Calculated properties

compound, space group, system, theory, result
ZrV₃C₄, Pm3̄m, -, HISS+SOC, "near-Fermi-level density of states (DOS, window half-width ≈ 0.2 eV) 0.333 states/eV per atom"
Pt₅Au, P4/mmm, "biaxially strained by +2.4% in the (001) plane, cell otherwise fixed", r²SCAN+SOC, "near-Fermi-level density of states (DOS, window half-width ≈ 0.2 eV) 1.285 states/eV per atom; strain energy 26.96 meV per atom; average in-plane stress (tensile positive) 10.65 GPa"
SrMgCu2, R-3m, -, GGA-PBEsol, "near-Fermi-level density of states (DOS, window half-width ≈ 0.2 eV) 0.481 states/eV per atom; average electron speed at the Fermi level 6.812 10⁵ m/s; VRH shear modulus G 18.91 GPa; Young's modulus (Voigt–Reuss–Hill average) 49.45 GPa; elastic stiffness coefficient c11 87.07 GPa; elastic stiffness coefficient c12 48.92 GPa"
LiCo₂Si, Fm3̄m, constrained to the MnCo₂Si lattice, r²SCAN, "near-Fermi-level density of states (DOS, window half-width ≈ 0.2 eV) 0.442 states/eV per atom; average electron speed at the Fermi level 4.915 10⁵ m/s; max. atomic spin moment ms 0.000 μ_B"